Within r2SCAN-D4//ωB97X-D3(BJ), the gas-phase ion-pair formation e⁻ + Nb(O)HEt2 → NbHEt2⁺ + O⁻ + e⁻ (remark: not checked against measurements) is found to have a thermochemical threshold E_th(0 K) of 12.54 eV.
Within CCSD(T)//ωB97X-D3(BJ), the gas-phase DEA channel AlBr₃(py) + e⁻ → AlBr₃⁻ + py (py: pyridine) (remark: not checked against measurements) is found to have a thermochemical threshold E_th(0 K) of 0.23 eV.
Within B2GP-PLYP-D3(BJ)//ωB97X-D3(BJ), the gas-phase dissociative electron attachment e⁻ + Nb(O)Et3 → Nb(O)Et2 + C2H5⁻ (remark: not checked against measurements) is found to have a thermochemical threshold E_th(0 K) of 3.08 eV.
Within CCSD(T)//ωB97X-D3(BJ), the gas-phase dissociative ionization e⁻ + Y(OH)(OEt)2 → Y(OH)(OEt) + OEt⁺ (rearranged) + 2 e⁻ (remark: not checked against measurements) is found to have a thermochemical threshold E_th(0 K) of 11.15 eV.
Within PBE0-D3(BJ)//ωB97X-D3(BJ), the gas-phase dissociative electron attachment e⁻ + IrCp(CO)(thf) → IrCp(CO)⁻ + THF (thf: tetrahydrofuran) (remark: not checked against measurements) is found to have a thermochemical threshold E_th(0 K) of -0.47 eV.
the gas-phase dissociative ionization e⁻ + YCl2(SMe) → YCl2 + SMe⁺ (rearranged) + 2 e⁻ was studied in ωB97M-V//ωB97X-D3(BJ) (remark: not checked against measurements), where its thermochemical threshold E_th(0 K) equals 11.63 eV.
the gas-phase dissociative electron attachment e⁻ + V(OH)(OEt)3 → V(OEt)3 + OH⁻ was studied in ωB97M-V//ωB97X-D3(BJ) (remark: not checked against measurements), where its thermochemical threshold E_th(0 K) equals 2.15 eV.
the gas-phase ion-pair formation e⁻ + CuCp(CO) → Cu(CO)⁺ + Cp⁻ + e⁻ was studied in CCSD(T)//ωB97X-D3(BJ) (remark: not checked against measurements), where its thermochemical threshold E_th(0 K) equals 8.96 eV.
the gas-phase dissociative electron attachment e⁻ + Zr(OMe)4(OMe2) → Zr(OMe)3(OMe2) + OCH3⁻ was studied in ωB97M-V//ωB97X-D3(BJ) (remark: not checked against measurements), where its thermochemical threshold E_th(0 K) equals 3.36 eV.
the gas-phase ion-pair formation e⁻ + Ti(GeH3)(NMe2)3 → Ti(NMe2)3⁺ + GeH3⁻ + e⁻ was studied in PBE0-D3(BJ)//ωB97X-D3(BJ) (remark: not checked against measurements), where its thermochemical threshold E_th(0 K) equals 6.49 eV.
Within B2GP-PLYP-D3(BJ)//ωB97X-D3(BJ), the gas-phase dissociative electron attachment e⁻ + Mo(acac)3 → Mo(acac)2⁻ (rearranged) + acac (acac: acetylacetonato) (remark: not checked against measurements; a ground state's spin is unsure) is found to have a thermochemical threshold E_th(0 K) of 3.64 eV.
Within r2SCAN-D4//ωB97X-D3(BJ), the gas-phase dissociative electron attachment e⁻ + Te(OiPr)2 → Te(OiPr) + OiPr⁻ (remark: not checked against measurements) is found to have a thermochemical threshold E_th(0 K) of 0.61 eV.